With r2SCAN+rVV10, we obtain for tetragonal P42/nmc ZrO2 with Eu substituting 6.25% of the cation sites and charge-compensating vacancies on 1.56% of the O sites (0 GPa, Zr30Eu2O63 quasirandom supercell, single configuration) a mass density ρ of 6.206 g/cm3 and an effective polar phonon wavenumber of 223 cm-1.